Calculated properties

r²SCAN run on orthorhombic LiSr₄SiS₄ in Pban, neutral vacancy on the sulfur sublattice finished: total magnetic moment change ΔM upon vacancy formation = 0.00 μ_B
HSE run on calcium metagermanate wollastonite in P1̄ finished: calculated E_g (direct) = 5.55 eV
r²SCAN run on rhombohedral LuAlF₆ in R3̄ finished: volume = 14 Å³ per atom
r2SCAN+D4 run on rhombohedral Bi₃S₄(0001) in R3̄m finished: specific surface energy = 0.1 J m⁻²